Computed values

compound	symmetry	case	functional	result
FeTiN2	P4/mmm	-	r²SCAN	total magnetic moment per atom 0.0 Bohr magnetons per atom
BiSbO3	P21/c	-	r²SCAN	volume per atom 18 Å^3/atom
Au1 In1 Pt1 Yb1	F-43m, No. 216	-	GGA-PBEsol	bulk elastic modulus 112 GPa
B6 O12 W1	R-3, No. 148	-	a learned potential, on slabs that it relaxed and DFT didn't	Wulff-averaged surface energy from slabs optimized by a machine learning interatomic potential without DFT relaxation 0.24 J m⁻²; Wulff area fraction of the main facet family from slabs relaxed with a machine-learning potential but not with DFT 99 %; flatness of the equilibrium crystal shape from slabs relaxed with a machine-learning potential rather than DFT 1.16; Wulff shape elongation (MLIP-relaxed slabs, no DFT relaxation) 1; Wulff particle sphericity Ψ (surface slabs relaxed by a machine-learning force field, not DFT) 0.81
Ni13 Pt11	P-3m1, No. 164	-	r²SCAN	total magnetic moment per atom 0.6 Bohr magnetons per atom
CsPa3O2N4	C2/m	-	r2SCAN+rVV10	bulk elastic modulus 93 GPa
crednerite CuMnO2	-	(001) surface plane, on: cation	r2SCAN+U	adsorption energy of H2O at a cation site -1.86 eV; adsorption energy of NH3 at a cation site -1.46 eV; adsorption energy difference (H2O minus NH3) at a metal or metalloid cation site -0.40 eV
Ag1 Au2 Se4 Ta1	P-42m, No. 111	-	r2SCAN+rVV10	bulk elastic modulus 30 GPa